Simulation summary

Crystal; Space group; Theory; ΔE_f [eV/atom]
BeMg3SeS3; Cm; PBEsol; -1.21
Ba2TiSnS6; R-3; LDA; -1.47